Na$_2$LiIrO$_4$ (space group P2/m, monoclinic), calculated at 300 K / r2SCAN / frequency below which heat is carried (50%): 100 cm-1 / frequency below which heat is carried (90%): 318 cm-1
HfTiSi2O8 (space group I-4m2), at 600 K / r2SCAN / frequency below which heat is carried (50%): 102 cm-1 / frequency below which heat is carried (90%): 365 cm-1
TlTi$_2$(PO$_4$)$_3$ (space group R$\bar{3}$c, rhombohedral), calculated at 300 K / r2SCAN / frequency below which heat is carried (50%): 147 cm-1 / frequency below which heat is carried (90%): 382 cm-1
Ga4GeSb2Se (space group I-42m), at 300 K / r2SCAN+rVV10 / frequency below which heat is carried (50%): 43 cm-1 / frequency below which heat is carried (90%): 86 cm-1
paramontroseite VO$_2$, calculated at 600 K / r2SCAN+U / frequency below which heat is carried (50%): 87 cm-1 / frequency below which heat is carried (90%): 266 cm-1
CuPtTeO$_6$ (space group C2/c, monoclinic), calculated at 300 K / r2SCAN / frequency below which heat is carried (50%): 70 cm-1 / frequency below which heat is carried (90%): 168 cm-1
TbAsSe (space group Pnma, orthorhombic), calculated at 300 K / r2SCAN / frequency below which heat is carried (50%): 77 cm-1 / frequency below which heat is carried (90%): 141 cm-1
Ba$_3$MnNb$_2$O$_9$ (space group P$\bar{3}$m1, trigonal), calculated at 300 K / r2SCAN+U / frequency below which heat is carried (50%): 69 cm-1 / frequency below which heat is carried (90%): 264 cm-1
Ti$_5$Te$_4$ (space group I4/m, tetragonal), calculated at 600 K / r2SCAN (remark: These force constants put the top of the spectrum at 262 cm⁻¹, where frozen waves give 276, so the fit is doubtful) / frequency below which heat is carried (50%): 42 cm-1 / frequency below which heat is carried (90%): 102 cm-1
KLaS$_2$ (space group R$\bar{3}$m, rhombohedral), calculated at 300 K / r2SCAN+rVV10 / frequency below which heat is carried (50%): 65 cm-1 / frequency below which heat is carried (90%): 119 cm-1
NaNd$_2$OsO$_6$ (space group P2$_1$/c, monoclinic), calculated at 600 K / r2SCAN / frequency below which heat is carried (50%): 48 cm-1 / frequency below which heat is carried (90%): 154 cm-1
double perovskite Sr$_2$LaBiO$_6$, calculated at 300 K / r2SCAN / frequency below which heat is carried (50%): 44 cm-1 / frequency below which heat is carried (90%): 154 cm-1